tetragonal Ag9Zn2Al (#123), neutral Zn on the Ag site (site 2 of 4), 24-atom supercell, referenced to the pure elements
functional: DFT-r2SCAN
remark: doubtful
E_f: 0.09 eV

monoclinic Mg3Cu8In (#8), neutral Mg vacancy (next to 12 Cu, 1 In and 3 Mg), 36-atom supercell, referenced to the pure elements
functional: DFT-PBEsol
E_f: 1.76 eV

Cu4MnSi2S7 (P1), neutral S vacancy (site 2 of 4), 28-atom cell, from the pure elements
functional: r²SCAN+rVV10
E_f: 3.06 eV

Cs3NaMo2O8 (P-3m1), neutral He interstitial, 28-atom cell, from the pure elements
functional: DFT-r2SCAN
E_f: 0.39 eV

Ba6Pt2PdAu (R3), neutral Pd-on-Pt antisite (site 1 of 2), 30-atom cell, from the pure elements
functional: DFT-HSE06
remark: doubtful: it includes the strain energy of another functional's geometry
E_f: 0.49 eV

cubic TiW3 (#225), neutral Ti on the W site (next to 8 W), W-rich limit, 32-atom supercell
functional: rev-vdW-DF2
remark: doubtful: it includes the strain energy of another functional's geometry
E_f: 0.90 eV

Pt4Ni3Al2 (C2/m), neutral Ni vacancy (next to 4 Al and 8 Pt), 36-atom cell, from the pure elements
functional: DFT-HSE06
remark: doubtful: it includes the strain energy of another functional's geometry
E_f: -3.55 eV

tetragonal CaLa6Te8 (#139), neutral Ca self-interstitial, 30-atom supercell, referenced to the pure elements
functional: DFT-HSE06
remark: doubtful: it includes the strain energy of another functional's geometry
E_f: -1.17 eV

cubic Li9NS3 (#221), neutral N on the S site, 52-atom supercell, referenced to the pure elements
functional: SevenNet-l3i5 (machine-learned potential)
E_f: 3.92 eV

triclinic GeSi12C3 (#1), neutral Si vacancy (site 6 of 12), 32-atom supercell, referenced to the pure elements
functional: MACE-MPA-0 (machine-learned potential)
E_f: 1.61 eV

monoclinic RbCuCl3 (#15), neutral Cl self-interstitial, 40-atom supercell, referenced to the pure elements
functional: DFT-r2SCAN
remark: doubtful
E_f: 0.95 eV

SiO2 (P1), neutral O vacancy (site 7 of 8), 24-atom cell, Si-rich
functional: TM
remark: doubtful: it includes the strain energy of another functional's geometry
E_f: 1.44 eV

Au5InGe (P4/mmm), neutral In vacancy, 28-atom cell, from the pure elements
functional: r²SCAN+SOC
remark: doubtful: it includes the strain energy of another functional's geometry
E_f: 1.05 eV

tetragonal PdAg8 (#139), neutral Ag vacancy (next to 11 Ag and 1 Pd), Pd-rich limit, 27-atom supercell
functional: r²SCAN+rVV10
E_f: 1.05 eV

Ca2Pt3InAl4 (P-4m2), neutral In interstitial, 30-atom cell, from the pure elements
functional: rev-vdW-DF2
remark: doubtful: it includes the strain energy of another functional's geometry
E_f: 1.74 eV

orthorhombic In2STe2 (#43), neutral interstitial Ne, 30-atom supercell, referenced to the pure elements
functional: DFT-r2SCAN
E_f: 0.04 eV

monoclinic Hf3ZrS7Se (#6), neutral S vacancy (site 4 of 7), 24-atom supercell, referenced to the pure elements
functional: MS1
remark: doubtful: it includes the strain energy of another functional's geometry
E_f: 4.07 eV

tetragonal Nb5Cr4Al (#123), neutral Cr vacancy (site 1 of 2), 40-atom supercell, referenced to the pure elements
functional: DFT-r2SCAN
E_f: 1.83 eV

cubic Cs2SiH6 (#225), neutral Si vacancy, 36-atom supercell, referenced to the pure elements
functional: DFT (LDA)
remark: doubtful: it includes the strain energy of another functional's geometry
E_f: 2.19 eV

trigonal Ca3Mg2Cu2P4 (#164), neutral Cu vacancy, 33-atom supercell, referenced to the pure elements
functional: SevenNet-0 (machine-learned potential)
E_f: 0.38 eV

tetragonal Ba3Er2O5Cl2 (#139), neutral O vacancy (6-fold site), 24-atom supercell, referenced to the pure elements
functional: SevenNet-l3i5 (machine-learned potential)
E_f: 6.65 eV

orthorhombic Tl2SnTe5 (#69), neutral Tl on the Te site (site 2 of 4), 32-atom supercell, referenced to the pure elements
functional: r²SCAN+SOC
remark: doubtful: it includes the strain energy of another functional's geometry
E_f: 0.02 eV

trigonal LaCuCdAs2 (#156), neutral La vacancy, 45-atom supercell, referenced to the pure elements
functional: PET-OMat-S+D3(BJ) (machine-learned potential)
E_f: 5.24 eV

Li3TaO4 (I-43m), neutral Li vacancy, 32-atom cell, from the pure elements
functional: DFT-PBEsol
E_f: 5.04 eV